DFT results

We ran HSE03+SOC on the orthorhombic ordered Cd0.8Zn0.2S0.8Se0.2(010) surface (Imm2) (6.1 Å film) and found that its electron affinity is 3.81 eV.

When a (010) slab of lapieite (CuNiSbS3) (7.4 Å film) is calculated with HSE, the electron affinity is 4.66 eV.

We ran r²SCAN on the orthorhombic BaSiO3(001) surface (18.7 Å film) and found that its electron affinity is 0.53 eV.

We ran AM05 on the rhombohedral Mg2Pb3S3Se2(11-20) surface (R3m) (4.0 Å film) and found that its electron affinity is 2.75 eV.

We ran HSE on the orthorhombic Mg2ZnO3(010) surface (Cmmm) (6.4 Å film) and found that its electron affinity is 2.25 eV.

We ran BEEF-vdW on the (100) surface of Cd2Hg2ZnTe5 (I-4m2) (4.5 Å film) and found that its electron affinity is 3.89 eV.

When the monoclinic BiNbO4(010) surface (C2/c) (5.6 Å film) is calculated with MS1, the electron affinity is 4.63 eV.

We ran HSE on an atomically thin sheet of Bi2In3SbTe9 (remark: doubtful) and found that its electron affinity is 4.93 eV.

When the wolframite-type FeVO4(001) surface (4.8 Å film) is calculated with r²SCAN (remark: not the ground state), the electron affinity is 6.37 eV.

When the (110) surface of Ti2V2GaS8 (Imm2) (4.8 Å film) is calculated with HSE, the electron affinity is 4.73 eV.

We ran LDA on the (110) surface of AcBr2I (Cmcm) (8.9 Å film) and found that its electron affinity is 3.42 eV.

When the monoclinic Li2CaBr4(110) surface (C2/m) (12.1 Å film) is calculated with r²SCAN, the electron affinity is 2.12 eV.